Computed values

crystal; space group; case; functional; result
BaCu2PBr; I4mm; +3% biaxial strain in the (001) plane, other dimensions held; PBE; "mean nearest-neighbour distance 2.729 Å; minimum first-shell coordination distance d_min of P 2.248 Å; longest P–X distance (X = first-shell neighbor) 2.248 Å"
ordered PbSe0.5S0.5; P-4m2, tetragonal; in the Hg2SeS lattice; r2SCAN; "mean nearest-neighbour distance 2.597 Å; average nearest-neighbor distance at the 4-coordinate Pb site 2.628 Å"
AgLaSeTe; P21/c, monoclinic; in the LaAgSTe lattice; PBE; "mean nearest-neighbour distance 2.751 Å; mean first-shell distance at the Se site 2.627 Å"
Sn2GeSe3; P-3m1; -2.25% biaxial strain in the (0001) plane, other dimensions held; PBE; "mean nearest-neighbour distance 2.899 Å; minimum first-shell coordination distance d_min of Ge 2.829 Å; longest Ge–X distance (X = first-shell neighbor) 2.829 Å"
Mo2W2S5Se3; P3m1, trigonal; ε_biax = +3.6% in the (0001) plane, all other strains zero; r2SCAN+D3(BJ); "mean nearest-neighbour distance 2.464 Å; minimum first-shell coordination distance d_min of S 2.433 Å; longest S–X distance (X = first-shell neighbor) 2.445 Å"
ordered Hf0.5Zr0.5O2; P-4m2, tetragonal; under uniaxial strain of +1.6% in the [110] direction, other dimensions fixed; PBEsol; "mean nearest-neighbour distance 2.073 Å; minimum first-shell coordination distance d_min of Zr 2.079 Å; longest Zr–X distance (X = first-shell neighbor) 2.079 Å"
SnCs2BrI5; I4mm, tetragonal; ε_biax = +2.4% in the (001) plane, all other strains zero; PBEsol; "mean nearest-neighbour distance 3.091 Å; minimum first-shell coordination distance d_min of Br 2.636 Å; longest Br–X distance (X = first-shell neighbor) 2.636 Å"
strontium silver antimonide (SrAg4Sb2); R-3m, rhombohedral; in the SrAg4Bi2 lattice; PBE; "mean nearest-neighbour distance 2.951 Å; average nearest-neighbor distance at the 10-coordinate Sb site 3.164 Å"
VS; Cmcm; on the lattice of VSe; PBEsol; "mean nearest-neighbour distance 2.533 Å; average nearest-neighbor distance at the 6-coordinate S site 2.565 Å"
As2O5; Fdd2, orthorhombic; ε_biax = +2.4% in the (100) plane, all other strains zero; PBEsol; "mean nearest-neighbour distance 1.686 Å; minimum first-shell coordination distance d_min of As 1.624 Å; longest As–X distance (X = first-shell neighbor) 1.782 Å"
B2 AlNi; -; ε_biax = +1.6% in the (110) plane, all other strains zero; PBEsol; "mean nearest-neighbour distance 2.493 Å; minimum first-shell coordination distance d_min of Al 2.493 Å; longest Al–X distance (X = first-shell neighbor) 2.519 Å"
WMoO4; Cmmm; +1.5% uniaxial strain along [010], other dimensions held; PBE; "mean nearest-neighbour distance 1.996 Å; minimum first-shell coordination distance d_min of W 1.959 Å; longest W–X distance (X = first-shell neighbor) 2.055 Å"
SnSSe; -; two-dimensional crystal, in the WSSe lattice; PBEsol; "mean nearest-neighbour distance 2.640 Å; thickness between the outermost atoms 4.098 Å; average nearest-neighbor distance at the 6-coordinate Sn site 2.670 Å"
IrCu3 intermetallic; Pmm2, orthorhombic; in the IrCo3 lattice; PBEsol; "mean nearest-neighbour distance 2.497 Å; average nearest-neighbor distance at the 12-coordinate Cu site 2.530 Å"
wurtzite SiC; -; ε_biax = +1.5% in the (0001) plane, all other strains zero; PBE; "mean nearest-neighbour distance 1.913 Å; minimum first-shell coordination distance d_min of C 1.913 Å; longest C–X distance (X = first-shell neighbor) 1.915 Å"
Ni2In3 intermetallic; P-3m1, trigonal; ε_biax = +2% in the (0001) plane, all other strains zero; PBE; "mean nearest-neighbour distance 2.664 Å; minimum first-shell coordination distance d_min of Ni 2.651 Å; longest Ni–X distance (X = first-shell neighbor) 3.008 Å"
MnSiN2; Cm, monoclinic; under uniaxial strain of -4.5% in the [001] direction, other dimensions fixed; PBEsol; "mean nearest-neighbour distance 1.749 Å; minimum first-shell coordination distance d_min of Si 1.678 Å; longest Si–X distance (X = first-shell neighbor) 1.739 Å"
silver carbide (AgC12); -; two-dimensional crystal; PBEsol; "mean nearest-neighbour distance 1.561 Å; thickness between the outermost atoms 5.908 Å; unit-cell edge length a 4.255 Å; average nearest-neighbor distance at the 12-coordinate Ag site 3.277 Å"
Li2SrHfGe2; P-62m; -3.6% uniaxial strain along [11-20], other dimensions held; PBE; "mean nearest-neighbour distance 2.729 Å; minimum first-shell coordination distance d_min of Li 2.607 Å; longest Li–X distance (X = first-shell neighbor) 2.828 Å"
zirconium tin telluride (ZrSnTe4); -; two-dimensional crystal, under an in-plane biaxial strain of +1.6%; PBEsol; "mean nearest-neighbour distance 2.903 Å; thickness between the outermost atoms 3.518 Å; minimum first-shell coordination distance d_min of Te 2.893 Å; longest Te–X distance (X = first-shell neighbor) 3.036 Å"
Pd3Fe intermetallic; C2/m, monoclinic; in the Ni3Fe lattice; PBE; "mean nearest-neighbour distance 2.471 Å; average nearest-neighbor distance at the 12-coordinate Pd site 2.508 Å"
Sn4SSeTe2; Pmm2, orthorhombic; in the Hg4SSeTe2 lattice; PBE; "mean nearest-neighbour distance 2.884 Å; average nearest-neighbor distance at the 6-coordinate Sn site 2.969 Å"
Si3CSn2; P3m1; +4.5% biaxial strain in the (0001) plane, other dimensions held; r2SCAN; "mean nearest-neighbour distance 2.255 Å; minimum first-shell coordination distance d_min of C 1.904 Å; longest C–X distance (X = first-shell neighbor) 1.904 Å"
YBaCuFeO5; P4mm; +3% uniaxial strain along [001], other dimensions held; LDA; "mean nearest-neighbour distance 2.045 Å; minimum first-shell coordination distance d_min of Fe 1.837 Å; longest Fe–X distance (X = first-shell neighbor) 1.947 Å"